MACE-MPA-0 (machine-learned potential) predicts that B3GaP4 [P3m1] has a frequency of the lowest Γ-point optical mode (negative values denote imaginary frequencies) of 91.61 cm^-1. MACE-MPA-0 (machine-learned potential) gives η-AuSn₄ [Ccce] (+0.8% biaxial strain parallel to (001)) a frequency of the lowest Γ-point optical mode (negative values denote imaginary frequencies) of 17.21 cm^-1. r2SCAN predicts that Mo₃Ir [Pm-3n] has a frequency of the lowest Γ-point optical mode (negative values denote imaginary frequencies) of 86.19 cm^-1. HSE06 predicts that CsCdYF₆ [P312] has a frequency of the lowest Γ-point optical mode (negative values denote imaginary frequencies) of 52.54 cm^-1. r2SCAN gives BAl3P3As [Pm] a frequency of the lowest Γ-point optical mode (negative values denote imaginary frequencies) of 90.60 cm^-1. PBEsol gives ordered Zn₀.₂₅Cd₀.₇₅Se₀.₅Te₀.₅ [Amm2] a frequency of the lowest Γ-point optical mode (negative values denote imaginary frequencies) of 28.65 cm^-1, an average lattice thermal conductivity at 300 K of 3.666 W/mK and an isotropic average of the lattice thermal conductivity tensor at 300 K in the absence of isotopic disorder of 3.712 W/mK. MACE-MPA-0 (machine-learned potential) predicts that MgHg₃RhNi [C2/m] (under an applied pressure of 4 GPa) has a frequency of the lowest Γ-point optical mode (negative values denote imaginary frequencies) of 13.90 cm^-1. r2SCAN predicts that α-cristobalite silica [P4₁2₁2] has a frequency of the lowest Γ-point optical mode (negative values denote imaginary frequencies) of 49.61 cm^-1. r2SCAN predicts that ordered SnS₀.₂₅Se₀.₂₅Te₀.₅ [R3m] (under an applied pressure of 3 GPa) has a frequency of the lowest Γ-point optical mode (negative values denote imaginary frequencies) of -31.38 cm^-1. PBEsol gives Ta3AlC2 [P63/mmc] (at 8 GPa) a frequency of the lowest Γ-point optical mode (negative values denote imaginary frequencies) of 52.88 cm^-1. HSE06 predicts that W2GaC [P63/mmc] has a frequency of the lowest Γ-point optical mode (negative values denote imaginary frequencies) of 60.01 cm^-1. PBEsol predicts that Rh₂Al₃ [P-3m1] has a frequency of the lowest Γ-point optical mode (negative values denote imaginary frequencies) of 167.9 cm^-1.